Simulation summary

compound  symmetry  theory  V/N [Å³ per atom]
NiMg3O4  P4/m  r2SCAN+U  13.9
Ge2SiO6  Ibam  r²SCAN  15.0
ordered In0.25Al0.75P  P-43m  r²SCAN  21.7
Gd2KH2S2  R-3m  r²SCAN  20.2
GeAs2Te4  P63mc  rev-vdW-DF2  28.0
YBiAsI3  P3  r2SCAN+rVV10  41.3
Zr2ScCsN4  P6_3/mmc  r2SCAN+rVV10  14.4
ThAg2As2  P-3m1  r²SCAN  22.9
SnPb2Cu  I4/mcm  r²SCAN  24.9
CuCsP2S6  I4/mcm  r²SCAN  28.8
Cs3SiB11H2  C2/m  r2SCAN+rVV10  14.4
Zn2Pd5Ni  Pmmm  r²SCAN  14.0
V2TiO6  P4_2/mnm  r2SCAN+U  10.0
Zr3WRe5  R-3  r²SCAN  17.6
Al7Ag8LaO16  R-3m  r²SCAN  12.0
NiSmSb2  P4/nmm  r²SCAN  23.0
NbNaSiSb  P4/nmm  r2SCAN+rVV10  22.1
PtTaSi  Pnma  r²SCAN  15.1
NiTaGe  F-43m  r²SCAN  15.5
Mn5Si3B  P-62m  r²SCAN  11.4
Ti8Rb3N12  P-3m1  r²SCAN  13.0
Ta6Sc6CsGe3C6Cl6  P-62m  r²SCAN  18.0
AlMn  Pmma  r²SCAN  14.1
Ti2Zr2Al2Se4S7  P-3m1  vdW-DF3-opt2  21.2